Computed values

According to CHGNet 0.3.0 (machine-learned potential), tetragonal SrInMnO4 (I4mm, no. 107) (remark: not the ground state) has a lowest optical phonon frequency at Γ (imaginary shown as negative) of -174.1 1/cm.

According to SevenNet-0 (machine-learned potential), rhombohedral CdHg4S5 (R3m, no. 160) has a lowest optical phonon frequency at Γ (imaginary shown as negative) of 13.20 1/cm.

At the PBEsol level, tetragonal NbP (I41md, no. 109) (+3% biaxial strain in the (110) plane) shows a lowest optical phonon frequency at Γ (imaginary shown as negative) of 174.0 1/cm.

At the CHGNet 0.3.0 (machine-learned potential) level, t-ZrO2 (+2% uniaxial strain along [001]) shows a lowest optical phonon frequency at Γ (imaginary shown as negative) of -62.27 1/cm.

At the PET-OMat-S (machine-learned potential) level, trigonal Ga3Al3As5Sb (P3m1, no. 156) (+1% biaxial strain in the (0001) plane) shows a lowest optical phonon frequency at Γ (imaginary shown as negative) of 37.61 1/cm.

At the AM05 level, hexagonal Be (P63/mmc, no. 194) (+1.6% biaxial strain in the (0001) plane, other dimensions held) (remark: doubtful) shows a lowest optical phonon frequency at Γ (imaginary shown as negative) of 490.6 1/cm.

According to MACE-MPA-0+D3(BJ) (machine-learned potential), wurtzite ZnS (P63mc) has a lowest optical phonon frequency at Γ (imaginary shown as negative) of 67.68 1/cm.

At the PBE level, rhombohedral Al2S3 (R-3c, no. 167) (-3% biaxial strain in the (0001) plane) shows a lowest optical phonon frequency at Γ (imaginary shown as negative) of 164.2 1/cm and an ε∞ (isotropic average) of 7.203.

According to PET-OMat-S (machine-learned potential), HfWCSi (R3m) has a lowest optical phonon frequency at Γ (imaginary shown as negative) of 115.7 1/cm.

At the MACE-MPA-0 (machine-learned potential) level, monoclinic CoPt3Ge2Si2 (Pm, no. 6) shows a lowest optical phonon frequency at Γ (imaginary shown as negative) of 53.70 1/cm.

According to PBEsol, cubic SnSrTiZrO6 (F-43m, no. 216) has a lowest optical phonon frequency at Γ (imaginary shown as negative) of -160.1 1/cm and an ε∞ (isotropic average) of 6.922.

At the revPBE+D3(BJ) level, orthorhombic GeSiO4 (Cmmm, no. 65) (+1.5% biaxial strain in the (001) plane) shows a lowest optical phonon frequency at Γ (imaginary shown as negative) of 173.2 1/cm.

According to MACE-MPA-0 (machine-learned potential), orthorhombic Pb2ZrTiO6 (Pmm2, no. 25) (remark: doubtful: it relaxed to a cell whose proportions differ from the given one's by over 8%) has a lowest optical phonon frequency at Γ (imaginary shown as negative) of 37.41 1/cm.

According to PBE+D3(BJ), trigonal S (P3121, no. 152) (+2.4% biaxial strain in the (11-20) plane, other dimensions held) has a lowest optical phonon frequency at Γ (imaginary shown as negative) of 113.6 1/cm.

According to PET-OMat-S (machine-learned potential), tetragonal MoAl2 (I4/mmm, no. 139) has a lowest optical phonon frequency at Γ (imaginary shown as negative) of 242.0 1/cm.

According to MACE-MPA-0 (machine-learned potential), Co2PtPd (Pmmm) has a lowest optical phonon frequency at Γ (imaginary shown as negative) of 92.90 1/cm.

At the LDA level, MgHgSe2 (R3m) shows a lowest optical phonon frequency at Γ (imaginary shown as negative) of 15.10 1/cm.

At the GFN1-xTB (tight binding) level, fully lithiated graphite (LiC6) (+3% biaxial strain in the (0001) plane, other dimensions held) shows a lowest optical phonon frequency at Γ (imaginary shown as negative) of 184.8 1/cm.

According to PBE+D3(BJ), trigonal InAlBi2 (P3m1, no. 156) has a lowest optical phonon frequency at Γ (imaginary shown as negative) of 18.84 1/cm.

At the PET-MAD-S 1.6 (machine-learned potential) level, trigonal LiCuIBr (P3m1, no. 156) shows a lowest optical phonon frequency at Γ (imaginary shown as negative) of 36.24 1/cm.

According to PET-MAD-S 1.6 (machine-learned potential), orthorhombic Ga3In2Sb5 (Imm2, no. 44) has a lowest optical phonon frequency at Γ (imaginary shown as negative) of 41.55 1/cm.

At the PBE level, monoclinic InGaAlP3 (Cm, no. 8) (-1.5% uniaxial strain along [010]) shows a lowest optical phonon frequency at Γ (imaginary shown as negative) of 78.85 1/cm, an ε∞ (isotropic average) of 9.881 and a long-wavelength refractive index n∞ averaged over polarisation directions of 3.143.

At the CHGNet 0.3.0 (machine-learned potential) level, orthorhombic Ta2O5 (Cmmm, no. 65) (-1% uniaxial strain along [010]) shows a lowest optical phonon frequency at Γ (imaginary shown as negative) of -57.66 1/cm.

According to r2SCAN, MoSn2 (P6222) has a lowest optical phonon frequency at Γ (imaginary shown as negative) of 87.04 1/cm.